Calculated properties

Zr5Al2C3 (R-3m), +1% biaxial strain in (0001), no Poisson relaxation / DFT-PBEsol / mean distance to the closest neighbouring atom 2.437 Å / shortest center-to-vertex distance in the C coordination polyhedron 2.251 Å / longest C–neighbour distance in the first coordination sphere 2.381 Å
NaCO2 (P21/c), +1% uniaxial strain along [010], other dimensions held / DFT-PBEsol / mean distance to the closest neighbouring atom 1.537 Å / shortest center-to-vertex distance in the Na coordination polyhedron 2.350 Å / longest Na–neighbour distance in the first coordination sphere 2.534 Å
CuS (P4_2/mmc), +1% axial strain along [110] at fixed cross-section / DFT-PBE / mean distance to the closest neighbouring atom 2.311 Å / shortest center-to-vertex distance in the Cu coordination polyhedron 2.311 Å / longest Cu–neighbour distance in the first coordination sphere 2.311 Å
SrPbSn2O6 (P4/mmm) / DFT-r2SCAN (remark: doubtful) / mean distance to the closest neighbouring atom 2.199 Å / lattice constant c 8.137 Å
HfZr (P-6m2), -4.5% biaxial strain in (0001), no Poisson relaxation / DFT-r2SCAN / mean distance to the closest neighbouring atom 3.073 Å / shortest center-to-vertex distance in the Zr coordination polyhedron 3.073 Å / longest Zr–neighbour distance in the first coordination sphere 3.105 Å
Mg2PCl (P-4m2), with the lattice vectors of Co2PCl / DFT-PBE / mean distance to the closest neighbouring atom 2.252 Å / mean Mg-site bond distance (CN = 4) 2.260 Å
MnRuCo2Pt2Ni2 (P4/mmm), -3.6% biaxial strain in (001), no Poisson relaxation / DFT-PBE / mean distance to the closest neighbouring atom 2.486 Å / shortest center-to-vertex distance in the Ru coordination polyhedron 2.427 Å / longest Ru–neighbour distance in the first coordination sphere 2.713 Å
GaAlBi2 (P3m1), -4.5% axial strain along [0001] at fixed cross-section / DFT-PBEsol / mean distance to the closest neighbouring atom 2.692 Å / shortest center-to-vertex distance in the Ga coordination polyhedron 2.685 Å / longest Ga–neighbour distance in the first coordination sphere 2.712 Å
B2NAs (R3m), with the lattice vectors of B2NP / DFT-PBEsol / mean distance to the closest neighbouring atom 1.661 Å / mean As-site bond distance (CN = 4) 1.909 Å
Cu5NiSn2 (Pmm2), +1.6% axial strain along [010] at fixed cross-section / DFT-PBE / mean distance to the closest neighbouring atom 2.640 Å / shortest center-to-vertex distance in the Sn coordination polyhedron 2.676 Å / longest Sn–neighbour distance in the first coordination sphere 2.831 Å
NbRuCoAl (P4mm), -2.4% biaxial strain in (001), no Poisson relaxation / DFT-PBEsol / mean distance to the closest neighbouring atom 2.533 Å / shortest center-to-vertex distance in the Co coordination polyhedron 2.510 Å
Al3V3N8 (P-6), +1.6% axial strain along [1-100] at fixed cross-section / DFT-PBEsol / mean distance to the closest neighbouring atom 1.783 Å / shortest center-to-vertex distance in the N coordination polyhedron 1.733 Å / longest N–neighbour distance in the first coordination sphere 1.944 Å
vacancy-ordered double perovskite Cs2HfCl6, +3% biaxial strain in (110), no Poisson relaxation / DFT-PBEsol / mean distance to the closest neighbouring atom 2.713 Å / shortest center-to-vertex distance in the Hf coordination polyhedron 2.441 Å / longest Hf–neighbour distance in the first coordination sphere 2.445 Å
Ge2Si (P3m1), +4.5% biaxial strain in (0001), no Poisson relaxation / DFT-PBEsol / mean distance to the closest neighbouring atom 2.458 Å / shortest center-to-vertex distance in the Si coordination polyhedron 2.436 Å / longest Si–neighbour distance in the first coordination sphere 2.506 Å
Ba2ZrHfO6 (P4/mmm), with the lattice vectors of Ba2ZrTiO6 / DFT-PBE / mean distance to the closest neighbouring atom 2.237 Å / mean Hf-site bond distance (CN = 6) 2.067 Å
BiSbSe3, sheet, +2% uniaxial strain along a shortest lattice vector / DFT-PBE / mean distance to the closest neighbouring atom 2.879 Å / thickness between the outermost atoms 6.920 Å / shortest center-to-vertex distance in the Bi coordination polyhedron 2.866 Å / longest Bi–neighbour distance in the first coordination sphere 3.107 Å / resulting in-plane strain in the transverse direction -0.523 %
Ti2NbVN4 (R3m), +3% biaxial strain in (10-10), no Poisson relaxation / DFT-PBEsol / mean distance to the closest neighbouring atom 2.109 Å / shortest center-to-vertex distance in the N coordination polyhedron 2.065 Å / longest N–neighbour distance in the first coordination sphere 2.234 Å
GaAl6As7 (R3m), [0001], [1-100] shear strain component = +2.25% / DFT-PBE / mean distance to the closest neighbouring atom 2.476 Å / shortest center-to-vertex distance in the As coordination polyhedron 2.473 Å / longest As–neighbour distance in the first coordination sphere 2.492 Å
TaN (P63/mmc), on the lattice of MoN / DFT-PBEsol / mean distance to the closest neighbouring atom 2.152 Å / mean Ta-site bond distance (CN = 6) 2.161 Å
Ti6CN5 (P2/m), +3% axial strain along [010] at fixed cross-section / DFT-r2SCAN / mean distance to the closest neighbouring atom 2.120 Å / shortest center-to-vertex distance in the N coordination polyhedron 2.117 Å / longest N–neighbour distance in the first coordination sphere 2.186 Å
ScPb2TaO6 (Amm2), +1% axial strain along [001] at fixed cross-section / DFT-PBEsol / mean distance to the closest neighbouring atom 2.040 Å / shortest center-to-vertex distance in the Ta coordination polyhedron 1.888 Å / longest Ta–neighbour distance in the first coordination sphere 1.960 Å
CoNi3GeSi3 (Pm), [100], [010] shear strain component = +6.75% / DFT-PBEsol / mean distance to the closest neighbouring atom 2.256 Å / shortest center-to-vertex distance in the Si coordination polyhedron 2.242 Å / longest Si–neighbour distance in the first coordination sphere 2.704 Å
W2MoO9 (Cmmm), [010], [100] shear strain component = +3.38% / DFT-PBEsol / mean distance to the closest neighbouring atom 1.898 Å / shortest center-to-vertex distance in the W coordination polyhedron 1.888 Å / longest W–neighbour distance in the first coordination sphere 1.926 Å
Re2S3Se, two-dimensional (2D) nanosheet / DFT-PBEsol / mean distance to the closest neighbouring atom 2.402 Å / thickness between the outermost atoms 3.404 Å / lattice constant a 3.027 Å / cell length b 5.715 Å / mean Re-site bond distance (CN = 6) 2.432 Å